Computed values

According to PET-OMat-S (machine-learned potential), HfNb2Si2 (No. 127) has a frequency of the lowest Γ-point optical mode (negative values denote imaginary frequencies) of 87.76 1/cm.
According to DFT (PBEsol), Sn2GeSe3 (No. 156) has a frequency of the lowest Γ-point optical mode (negative values denote imaginary frequencies) of 14.37 1/cm.
According to SevenNet-0 (machine-learned potential), NaReF6 (No. 225) has a frequency of the lowest Γ-point optical mode (negative values denote imaginary frequencies) of 27.94 1/cm.
According to DFT (PBEsol), Ti3IrRh2 (No. 123) has a frequency of the lowest Γ-point optical mode (negative values denote imaginary frequencies) of 71.09 1/cm.
At the PET-OMat-S (machine-learned potential) level, Sc2PdCu2 (No. 127) shows a frequency of the lowest Γ-point optical mode (negative values denote imaginary frequencies) of 45.90 1/cm.
At the DFT (PBEsol) level, V2TiO5 (No. 63) shows a frequency of the lowest Γ-point optical mode (negative values denote imaginary frequencies) of 87.84 1/cm.
At the DFT (PBEsol) level, Mg5Pt6Al (No. 71) shows a frequency of the lowest Γ-point optical mode (negative values denote imaginary frequencies) of 82.04 1/cm.
At the PET-OMAD-S+D3(BJ) (machine-learned potential) level, MgCd4S2Te3 (No. 160) shows a frequency of the lowest Γ-point optical mode (negative values denote imaginary frequencies) of 19.59 1/cm.
According to PET-OMat-S (machine-learned potential), ZrTaCoSi2 (No. 119) has a frequency of the lowest Γ-point optical mode (negative values denote imaginary frequencies) of 95.67 1/cm.
At the rVV10 level, InSbS (No. 12) shows a frequency of the lowest Γ-point optical mode (negative values denote imaginary frequencies) of 45.47 1/cm.
At the MEAM (force field) level, Pt5Al (No. 123) shows a frequency of the lowest Γ-point optical mode (negative values denote imaginary frequencies) of 59.03 1/cm.
According to PET-OMat-S (machine-learned potential), NiAgBi2 (P-3m1) has a frequency of the lowest Γ-point optical mode (negative values denote imaginary frequencies) of 75.66 1/cm.
According to DFT (PBEsol), Zr4AuGaN2 (No. 187) has a frequency of the lowest Γ-point optical mode (negative values denote imaginary frequencies) of 61.20 1/cm.
According to PET-OMAD-S (machine-learned potential), In5Sn2 (No. 12) has a frequency of the lowest Γ-point optical mode (negative values denote imaginary frequencies) of 39.23 1/cm.
According to DFT (PBEsol), HfZrN2O (I4mm) has a frequency of the lowest Γ-point optical mode (negative values denote imaginary frequencies) of 168.8 1/cm.
At the PET-OMat-S (machine-learned potential) level, MnNiP (No. 129) shows a frequency of the lowest Γ-point optical mode (negative values denote imaginary frequencies) of 140.9 1/cm.